{"compound": "AlW2Si3", "space_group": "P4mm", "system": "(110) surface plane", "method": "r2SCAN", "surface energy [J/m²]": 2.35}
{"compound": "LuOsB2", "space_group": "Pnma", "system": "(210) surface", "method": "r2SCAN", "surface energy [J/m²]": 2.26}
{"compound": "ZrMnO3", "space_group": "R3c", "system": "(0001) surface plane", "method": "r2SCAN", "surface energy [J/m²]": 1.47}
{"compound": "IrNi3La2Ge4", "space_group": "P4mm", "system": "(100) surface plane, no spin", "method": "r2SCAN", "surface energy [J/m²]": 1.29}